When a single Ni-for-Ta substitution 3.3 Å deep in the N-terminated ε-TaN(10-11) slab is calculated with rev-vdW-DF2, the vertical offset of Ni above the highest atoms of the clean substrate is -3.11 Å, the off-site relaxation distance of nickel is 0.28 Å, the shortest d(Ni–N) is 1.98 Å, the shortest d(Ni–Ta) is 2.63 Å, the net Bader charge of Ni is 0.30 e and the maximum host-atom displacement is 0.11 Å.